Computed values

## Gd₃O₃Sb in C2/m, under an applied pressure of 5 GPa
PBEsol results
remark: not the ground state
maximum first-shell bond length around gadolinium: 2.411 angstrom
relative volume change: -4.674 %

## M-GdNbO₄, ε_[010] = -1%, uniaxial
PBEsol results
maximum first-shell bond length around gadolinium: 2.426 angstrom
average lateral strain: 0.232 %

## B₃CCo₂Gd₂ in P1, under an applied pressure of 1.5 GPa
PBEsol results
maximum first-shell bond length around gadolinium: 3.101 angstrom
relative volume change: -0.974 %

## CoGdPbSi₂ in Aem2, under an applied pressure of 5 GPa
PBEsol results
maximum first-shell bond length around gadolinium: 3.421 angstrom
relative volume change: -4.540 %